DFT results

ordered CdS0.5Se0.5 [R3m, rhombohedral], ε_biax = +1.5% in the (0001) plane, all other strains zero / SevenNet-l3i5 (machine-learned potential) / strain energy per atom 4.286 meV per atom / mean in-plane stress (negative in compression) 1.586 GPa
HFeSe2 [Pnnm, orthorhombic], ε_biax = +2% in the (001) plane, all other strains zero / PET-OMat-S (machine-learned potential) / strain energy per atom 8.090 meV per atom / mean in-plane stress (negative in compression) 4.211 GPa
Ti-W-Ta compound TiW2Ta2 [Cm, monoclinic], uniaxial strain ε = -3.6% along [001] / EAM (force field) / strain energy per atom 22.32 meV per atom / tension-positive uniaxial stress -12.28 GPa
copper indium gallium oxide (Cu2InGaO4) [P-6m2, hexagonal], ε = +1.5% along [0001], all other strain components zero / PBE / strain energy per atom 3.223 meV per atom / tension-positive uniaxial stress 5.313 GPa
SnGe5Se2Te4 [Cm, monoclinic], uniaxial strain ε = +2% along [001] / PET-OMat-S (machine-learned potential) / strain energy per atom 2.066 meV per atom / tension-positive uniaxial stress 1.106 GPa
KAg2PS4 [I-42m], +1% biaxial strain in the (100) plane / PET-MAD-S 1.6 (machine-learned potential) / strain energy per atom 0.680 meV per atom / mean in-plane stress (negative in compression) 0.457 GPa
magnesium cadmium zinc sulfide (MgCdZn2S4) [P3m1, trigonal], ε_biax = +1% in the (0001) plane, all other strains zero / PBEsol / strain energy per atom 1.627 meV per atom / mean in-plane stress (negative in compression) 1.429 GPa
sodium aluminum telluride (NaAlTe2) [I4/mcm, tetragonal], uniaxial strain ε = +4.5% along [100] / SCAN / strain energy per atom -0.450 meV per atom / tension-positive uniaxial stress -0.040 GPa
magnesium zirconium tin oxide (Mg4ZrSnO8) [P2/m, monoclinic], +1.5% biaxial strain parallel to (001) / PBEsol / strain energy per atom 3.940 meV per atom / mean in-plane stress (negative in compression) 3.921 GPa
LuF3 [P-3m1], -3.6% uniaxial strain along [0001], other dimensions held / r²SCAN / strain energy per atom 20.60 meV per atom / tension-positive uniaxial stress -14.04 GPa
vacancy-ordered double perovskite Cs2SnCl6, +1.2% biaxial strain parallel to (001) / r²SCAN / strain energy per atom 0.508 meV per atom / mean in-plane stress (negative in compression) 0.207 GPa
ordered MoSe0.5S1.5, 2D form, uniaxially strained by +1.2% along a shortest lattice vector / PET-MAD-S 1.6 (machine-learned potential) / strain energy per atom 1.534 meV per atom / uniaxial stress (tension positive) 1.352 N/m
ordered Zr0.5Ti0.5O2 [Pmn21, orthorhombic], -1% biaxial strain parallel to (001) / PBE / strain energy per atom 1.081 meV per atom / mean in-plane stress (negative in compression) -0.900 GPa
iron germanide (FeGe2) [Fmmm, orthorhombic], +4.5% [100]/[001] shear strain / PBEsol (remark: doubtful) / strain energy per atom 6.353 meV per atom
cubic Cs3AlF6, ε = +1% along [110], all other strain components zero / r²SCAN / strain energy per atom 0.356 meV per atom / tension-positive uniaxial stress 0.516 GPa
Fe-Co-Ni compound Fe2Co3Ni3 [P-4m2, tetragonal], -1.6% biaxial strain parallel to (001) / MACE-MPA-0 (machine-learned potential) / strain energy per atom 3.812 meV per atom / mean in-plane stress (negative in compression) -3.614 GPa
CaAg2GeO4 [I-42m, tetragonal], uniaxial strain ε = +2.4% along [100] / PBEsol / strain energy per atom 1.011 meV per atom / tension-positive uniaxial stress 0.964 GPa
aluminum titanium niobium oxide (AlTiNbO6) [P42nm, tetragonal], uniaxial strain ε = +3% along [110] / PBEsol / strain energy per atom 10.47 meV per atom / tension-positive uniaxial stress 10.96 GPa
Cu2SeSO8 [Amm2, orthorhombic], -1% biaxial strain parallel to (001) / PET-OMat-S+D3(BJ) (machine-learned potential) / strain energy per atom 1.024 meV per atom / mean in-plane stress (negative in compression) -1.437 GPa
Mn-Fe-Co compound MnFe2Co [P2/m, monoclinic], +1% biaxial strain parallel to (001) / PET-OMat-S (machine-learned potential) / strain energy per atom 2.020 meV per atom / mean in-plane stress (negative in compression) 2.697 GPa
zinc-blende GaSb [F-43m, cubic], uniaxial strain ε = +1.5% along [110] / PET-MAD-S 1.6 (machine-learned potential) / strain energy per atom 1.374 meV per atom / tension-positive uniaxial stress 1.075 GPa
α-SnS [Pnma], +1.5% biaxial strain in the (100) plane / rev-vdW-DF2 / strain energy per atom 2.678 meV per atom / mean in-plane stress (negative in compression) 1.181 GPa
cubic K3Bi [Fm-3m, cubic], uniaxial strain ε = +1% along [110] / rev-vdW-DF2 / strain energy per atom 0.197 meV per atom / tension-positive uniaxial stress 0.149 GPa
Cd2SO [P4/mmm, tetragonal], -1% biaxial strain parallel to (110) / PBE / strain energy per atom 1.945 meV per atom / mean in-plane stress (negative in compression) -1.812 GPa